formula  system  method  remark  result
gas-phase reaction Al(C2H5)F2 → AlF2 + C2H5  -  ωB97M-V//PBE0-D3(BJ)  not checked against measurements  reaction enthalpy at 298 K 339.4 kJ/mol
a-SiO2 slab with 4.1 surface OH per nm²  reaction O-H* + HfCl4 → O-HfCl3* + HCl at a full inhibitor layer of benzotriazole (bound by benzotriazole + OH* → C6H4N3* + H2O; 2.1 per nm²), lateral cell area 1.45 nm², under 10 Pa of gas  transition-state theory on rev-vdW-DF2//r²SCAN+rVV10  not checked against measurements; one patch of a glass that a learned potential made; the slab has a lower form; with estimated vibrations  log10 of the net rate per site in s⁻¹, ignoring competing reactions (150 °C) 1.0; log10 of the net rate per site in s⁻¹, ignoring competing reactions (250 °C) 0.8; log10 of the net rate per site in s⁻¹, ignoring competing reactions (350 °C) 0.7
additional Cl atom in a-Ta4N5  in one cell, at the most stable site, with nearby atoms Ta 2.40, Ta 2.50, N 2.52, Ta 2.52, N 2.69, N 2.72, Ta 2.82, Ta 2.95 Å away, without zero-point energy  DFT (r2SCAN)  not checked against measurements; a most stable site has a host atom moved to another place, and a lower one may have been missed; a learned potential made the glass  solution energy at the most stable site (per atom, from Cl2 gas) -0.42 eV
single gas-phase pair of neutral C and Mo atoms  lowest-lying state found, central collision (b = 0), energy in the centre-of-mass frame  scalar-relativistic CCSD(T)  not checked against measurements  distance of closest approach (at 1000 eV) 0.4006 Å; distance of closest approach (at 3000 eV) 0.2565 Å
V_Si at the Ni/Si-terminated L1_2 Ni3Si(100) surface  surface atoms displaced to the lowest-energy structure found in the as-cut cell  DFT (PBEsol)  not checked against measurements; uses lower magnetic states in which it wasn't relaxed  effective formation energy (against the bulk, stoichiometric crystal at 300 °C) 0.85 eV
gas-phase reaction Ru(dmbd)(CO)3 → Ru(CO)3 + dmbd  dmbd: 2,3-dimethylbutadiene  r²SCAN-D4//PBE0-D3(BJ)  not checked against measurements  bond dissociation enthalpy at 298 K 276.3 kJ/mol
initially unpassivated aluminum (111) surface with bromine adsorbed to an areal density of 14.5 atoms/nm²  surface area of 0.83 nm² per cell  r²SCAN+rVV10  a rebuilt layer, which a real surface needn't reach  mean Bader charge before the modification (lifted surface Al bonded to 4 Br of the added atoms) 0.01 e; mean Bader charge after the modification (lifted surface Al bonded to 4 Br of the added atoms) 2.37 e
a free-standing (0001) film of 2 cation layers cut from wurtzite (P63mc) ZnO  2×2 cell, with 1 × (O²⁻ added on the positive face and O²⁻ taken off on the negative face) per 36 Å² cell, faces named by its polarization as cut  r²SCAN+rVV10  not checked against measurements; the film left that phase as it relaxed, and what it became depends on the search; the phase may yet survive in DFT; rough, as the bare film leaves this phase  energy change from the bare film (per pair of charges put on the faces, negative if favorable) -0.018 eV
gas-phase dissociative ionization e⁻ + GeCl2(py) → GeCl(py)⁺ + Cl + 2 e⁻  py: pyridine  r²SCAN-D4//ωB97X-D3(BJ)  not checked against measurements  thermochemical threshold energy at 0 K 9.97 eV
erbium-doped HfO2, monoclinic P21/c polymorph, 18.8% cation-site substitution, 4.69% of O sites vacant as compensation  zero external stress, random alloy modelled by one Hf26Er6O61 SQS  DFT (PBEsol)  not checked against measurements  shortest edge of the pseudocubic cell 5.168 Å; middle edge of the pseudocubic cell 5.194 Å; longest edge of the pseudocubic cell 5.310 Å
the gas-phase dissociation BH⁻ → B + H⁻  -  ωB97M-V//ωB97X-D3(BJ)  not checked against measurements; more diffuse functions might bind the anion more  dissociation energy at 0 K 2.92 eV
gas-phase ion-pair formation e⁻ + GaCl3(NMe3) → GaCl2(NMe3)⁺ + Cl⁻ + e⁻  -  B2GP-PLYP-D3(BJ)//ωB97X-D3(BJ)  not checked against measurements  thermochemical threshold energy at 0 K 7.31 eV